First-principles data

[r2SCAN+rVV10] Mo2STe3 (Imm2): direction-averaged hole mass m_h (harmonic mean) = 1.426 m_0
[PBE] ZrSi5N8 (Pm), keeping the GeSi5N8 lattice: direction-averaged hole mass m_h (harmonic mean) = 1.253 m_0